DFT results

Task: estimate the r²SCAN result for an In atom (bonded to 5 O; 2.07 Å from the defect) at an O vacancy (charge +2; the missing O was bonded to 2 In and 1 Ga; nearest metals In at 2.1 Å, In at 2.4 Å, Ga at 2.6 Å, Ga at 3.6 Å and In at 3.7 Å) in non-crystalline In-Ga oxide of metal composition In:Ga = 1:1 (remark: such values missed their lab check, which had only other elements; a learned potential made the glass; includes a lasting rearrangement of the glass).
Answer: ¹¹⁵In NQCC (C_Q) -269 MHz and EFG asymmetry parameter η 0.46

Task: estimate the r2SCAN + Boltzmann transport with a constant relaxation time result for CuNbTe2 (P21/m) (r2SCAN structure, axes b < a < c) (remark: this method missed its lab check on Hall coefficients for a constant mean free path; so anisotropic that a polycrystal's value can lie far from the mean).
Answer: low-field ordinary Hall constant at 295 K, averaged over field directions (positive if hole-like) 2.90 ×10⁻¹⁰ m³/C

Q: What does r2SCAN molecular dynamics give for the recoil ejection of Br from the surface of H-capped Si(111) (one H per first-layer Si) functionalized with 7.8 Br per nm² by displacement of H (outermost Br coordinated to 1 Si of the surface, one run after a 4.803 eV kick straight out along the normal, lateral cell area 1.15 nm², 0 K)?
A: The displacement of Br along the outward surface normal after 16.26 fs is 0.53 Å, the displacement of Br along the outward surface normal after 35.26 fs is 1.06 Å, the displacement of Br along the outward surface normal after 54.24 fs is 1.50 Å, the displacement of Br along the outward surface normal after 82.06 fs is 2.00 Å and the displacement of Br along the outward surface normal after 117.83 fs is 2.51 Å.

Q: What does PBEsol (partly with r2SCAN force constants) + T-matrix and Boltzmann transport give for an O interstitial defect (O_i) in AlSb (charge -2, defect conc. 1E20 cm-3, w/o free-carrier scattering) (remark: the same calculation in r2SCAN missed its lab check on dopants that give free carriers; the defect's scattering is probably a little low)?
A: The κ_lat at 300 K with boundary scattering (L = 20 nm) is 2.97 W/mK, the κ_lat at 300 K with boundary scattering (L = 100 nm) is 5.20 W/mK and the κ_lat at 300 K with boundary scattering (L = 1000 nm) is 9.48 W/mK.

Task: estimate the r²SCAN result for an ordered alloy formed by replacing 1 out of every 4 Ga atoms with Al in GaN (P6_3mc, #186) (wurtzite, charge-neutral Ga3AlN4 cell, space group P3m1, Al occupying entire (0001) planes, (10-10)[-12-10] shear with all other stress components relaxed).
Answer: shortest interatomic distance d(Al–N) at the highest stress for pairs that were neighbours before straining 1.88 Å, largest separation of initially neighbouring aluminum and nitrogen atoms at the highest stress reached 1.98 Å, shortest interatomic distance d(Ga–N) at the highest stress for pairs that were neighbours before straining 1.92 Å and largest separation of initially neighbouring gallium and nitrogen atoms at the highest stress reached 2.00 Å

Task: estimate the HSE result for interstitial Co in zinc-blende ZnSe (F-43m).
Answer: nearest-neighbour distance d_NN of Co (neighbour: Se), charge +2 2.43 Å and nearest-neighbour distance d_NN of Co (neighbour: Zn), charge +1 2.59 Å

Q: What does r2SCAN with HSE06 band edges give for N at the S position (NS) in hawleyite (CdS) (remark: such peaks were too low in GaN; this method missed its lab check on levels)?
A: The peak emission energy E_em for electron capture at charge 0 (if radiative) is 1.03 eV.

Task: estimate the HSE06 ΔSCF on r2SCAN+rVV10 geometries result for a surface Hf atom (bonded to 6 O, and to N of the adsorbate; 3.3 Å below the adsorbate-free surface's top heavy atom) beside intact adsorbed N2H4 on HfO2 (amorphous, 6.7 surface OH per nm²) (areal coverage of 0.84 per square nanometer) (remark: its lab check passed, but had no case like this; one small patch, and a learned potential made the glass; less sure for a transition metal in a compound).
Answer: Hf 4f7/2 CLS relative to the substrate component 0.29 eV

Task: estimate the unimolecular rate theory on ωB97M(2)//PBE0-D3(BJ) result for gaseous SiCl3OCH(CH3)2 (at 10 Pa with 100 Pa N2 as the bath gas) (remark: the same calculation in ωB97M-V missed its lab check on main-group rates).
Answer: common logarithm of the total one-step unimolecular decomposition rate constant, in s⁻¹, at 100 °C -17.9, common logarithm of the total one-step unimolecular decomposition rate constant, in s⁻¹, at 200 °C -11.2, common logarithm of the total one-step unimolecular decomposition rate constant, in s⁻¹, at 300 °C -6.8, common logarithm of the total one-step unimolecular decomposition rate constant, in s⁻¹, at 400 °C -3.7 and temperature at which the total single-step unimolecular decomposition rate constant reaches 0.01 s⁻¹ 470 °C

Q: What does r²SCAN give for the 13 O atoms (those within 4 Å of the defect) at an O vacancy holding one H (charge +1; as H on metal; the missing O was bonded to 3 In and 1 Zn; nearest metals In at 2.1 Å, In at 2.3 Å, Zn at 2.4 Å, In at 2.7 Å and Zn at 3.1 Å) in amorphous In-Ga-Zn oxide (In:Ga:Zn = 4:2:3) (remark: not checked against measurements; a learned potential made the glass; without the cell's charged background, about 0.2 eV higher per unit of positive charge)?
A: The average O 1s XPS binding-energy shift (initial-state approximation, referenced to the same atoms without the defect) is 0.15 eV.

Task: estimate the r2SCAN+rVV10 result for a single Ru adatom on one layer of pseudomorphic Pd on Mo(110) (remark: this method missed its lab check on metal adatoms; the added element's arrangement is assumed).
Answer: adsorption energy relative to the free atom (negative = bound) -3.585 eV

Task: estimate the harmonic transition-state theory on optB88-vdW//rev-vdW-DF2 result for the cyclo[C(CH2CH3)(SiH3)CHCHCHCH](ad) → C2H5C5H4(ad) + SiH3(ad) step on the mixed Ru/Si termination of CsCl-type RuSi(110) (remark: the same calculation in rev-vdW-DF2 missed its lab check on barriers; it probably has a faster way to split).
Answer: decadic logarithm of the forward rate coefficient in s⁻¹ at 200 °C 3.4, decadic logarithm of the forward rate coefficient in s⁻¹ at 300 °C 5.4, decadic logarithm of the forward rate coefficient in s⁻¹ at 400 °C 6.8, log10 of the reverse rate coefficient in s⁻¹ per surface site at 300 °C, for unit coverages of the reacting species 3.9 and log10 of the reaction probability per incident gas molecule at 300 °C 0.0